Simulation summary

cubic carbon [#227], substitutional La dopant (La_C), net charge +1 e by r²SCAN + T-matrix (remark: not checked against measurements) → resonant frequency of phonon–defect scattering 5.4 THz
β-silicon carbide, Te on the C site (Te_C), +1 charge state with 1 unpaired e⁻ by r²SCAN + T-matrix (remark: not checked against measurements; the defect's scattering is probably a little low; a weak resonance can come from the cell's size; leaves out scattering by the defect's spin or reorientation) → resonant frequency of phonon–defect scattering 3.8 THz
rhombohedral indium gallium zinc oxide [#160], As on the Zn site (As_Zn), ordered cell, defect charge +1 by r²SCAN + T-matrix (remark: not checked against measurements; the defect's scattering is probably a little low; a weak resonance can come from the cell's size; the real, disordered material conducts heat much less well) → resonant frequency of phonon–defect scattering 2.1 THz
zinc-blende gallium arsenide, C on the As site (C_As), net charge -1 e by PBEsol (partly with r²SCAN force constants) + T-matrix (remark: not checked against measurements; the defect's scattering is probably a little low; a weak resonance can come from the cell's size) → resonant frequency of phonon–defect scattering 3.4 THz
alpha-Al2O3 [R-3c], Mo on Al's site, charge +3 by PBEsol (partly with r²SCAN force constants) + T-matrix (remark: not checked against measurements; the defect's scattering is probably a little low; a weak resonance can come from the cell's size) → resonant frequency of phonon–defect scattering 4.0 THz
rock-salt magnesium oxide, Sb on the Mg site (Sb_Mg), net charge +1 e by HSE06 (partly with r²SCAN force constants) + T-matrix (remark: not checked against measurements; the defect's scattering is probably a little low; a weak resonance can come from the cell's size) → resonant frequency of phonon–defect scattering 4.0 THz
α-gallium nitride, Sr on the Ga site (Sr_Ga), net charge -1 e by r²SCAN + T-matrix (remark: not checked against measurements; the defect's scattering is probably a little low; a weak resonance can come from the cell's size) → resonant frequency of phonon–defect scattering 2.7 THz
zinc-blende boron phosphide [#216], Cr on the B site (Cr_B), neutral defect with 3 unpaired electrons by HSE06 (partly with r²SCAN force constants) + T-matrix (remark: not checked against measurements; leaves out scattering by the defect's spin or reorientation; rough, as its electronic state depends on the k-points; rough, as an atom is too loosely held to be harmonic) → resonant frequency of phonon–defect scattering 1.0 THz
beta-silicon nitride [#176], Fe on the Si site (Fe_Si), charge state -2, 4 unpaired electrons by HSE06 (partly with r²SCAN force constants) + T-matrix (remark: not checked against measurements; the defect's scattering is probably a little low; a weak resonance can come from the cell's size; leaves out scattering by the defect's spin or reorientation; this method makes the pure crystal's conductivity far too high) → resonant frequency of phonon–defect scattering 3.8 THz
AlSb [F-43m], In on Al's site, neutral by HSE06 (partly with r²SCAN force constants) + T-matrix (remark: not checked against measurements) → resonant frequency of phonon–defect scattering 1.5 THz
wurtzite aluminum nitride, Au on the Al site (Au_Al), charge state +1, 3 unpaired electrons by PBEsol (partly with r²SCAN force constants) + T-matrix (remark: not checked against measurements; the defect's scattering is probably a little low; a weak resonance can come from the cell's size; leaves out scattering by the defect's spin or reorientation; from a small supercell, whose images affect the defect strongly) → resonant frequency of phonon–defect scattering 2.2 THz
BN [F-43m], As on B's site, charge +1, 1 unpaired electron by HSE06 (partly with r²SCAN force constants) + T-matrix (remark: not checked against measurements; the defect's scattering is probably a little low; a weak resonance can come from the cell's size; leaves out scattering by the defect's spin or reorientation; from a small supercell, whose images affect the defect strongly) → resonant frequency of phonon–defect scattering 7.7 THz